| compound | symmetry | method | formation energy per atom [eV per atom] |
|---|---|---|---|
| Li3O | R-3 | DFT (r2SCAN) | -1.39 |
| Al2(N3)3N | R-3m | DFT (r2SCAN) | 0.18 |